formula & symmetry & system & functional & remark & surface energy [J/m2] & expt. \\
\hline
Cs2HgCdBr6 & Fm-3m & (311) surface & DFT (r2SCAN) & perhaps lowered by a distortion & 0.1 & - \\
BaSi(PO4)2 (2 0 1) & C2/m & - & DFT (r2SCAN) & - & 0.8 & - \\
Ag2CuSbTe4 & I-42m & (116) surface & r²SCAN+rVV10 & perhaps lowered by a distortion & 0.4 & - \\
BiInO3 & Pnma & (010) surface & DFT (r2SCAN) & - & 0.9 & - \\
Sc3RuN (2 1 0) & Pm-3m & - & DFT (r2SCAN) & - & 1.5 & - \\
Rb2KAg9Au6 (20-23) & P6/mmm & - & DFT (r2SCAN) & - & 0.7 & - \\
TiO2 (03-32) & P321 & - & DFT (r2SCAN) & - & 1.1 & TiO2 (rutile, P42/mnm): mean surface energy 2.2 J/m² (surface enthalpy) \\
Ra2GeO4 (1 0 0) & Pnma & - & DFT (r2SCAN) & - & 0.7 & - \\
Co2Pt (0 5 1) & Immm & - & DFT (r2SCAN) & - & 2.0 & - \\
Fe8Co3Ni (10-10) & P-3m1 & - & DFT (r2SCAN) & - & 2.7 & - \\
V2CrMnSi (1 1 2) & Cm & - & DFT (r2SCAN) & - & 2.4 & - \\
GdReCo & Imma & (011) surface & DFT (r2SCAN) & - & 2.1 & - \\
Rb3Au3Zn4 & P-3m1 & (0001) surface & DFT-LDA & - & 0.2 & - \\
OF2 (2 1 1) & Aea2 & - & r²SCAN+rVV10 & - & 0.1 & - \\
KSbP2S6 (1 0 0) & P21 & - & DFT (r2SCAN) & - & 0.1 & - \\
P4S6 & P21/c & (10-1) surface & r²SCAN+rVV10 & - & 0.2 & - \\
CsIn2SbAs (10-14) & R-3m & - & r²SCAN+rVV10 & - & 0.3 & - \\
Ba6NiHf5O18 (10-17) & R-3m & non-spin-polarized & r²SCAN+rVV10 & - & 1.4 & - \\
Zr11Sn2Te3 (0 0 1) & F222 & - & r²SCAN+rVV10 & - & 1.5 & - \\
Ag3GeS4 (1 0 1) & I-42m & - & r²SCAN+rVV10 & - & 0.5 & - \\
Ca6LaPt3 (10-10) & P63mc & - & DFT (r2SCAN) & - & 0.6 & - \\
CoBO3 (1 1 1) & Ama2 & - & DFT (r2SCAN) & may be polar & 0.9 & - \\
Cs3Ag2 (1 1 2) & C2/m & - & DFT (PBEsol) & - & 0.2 & - \\
HfZrOs2 (2 1 1) & Fm-3m & - & DFT (r2SCAN) & - & 2.9 & - \\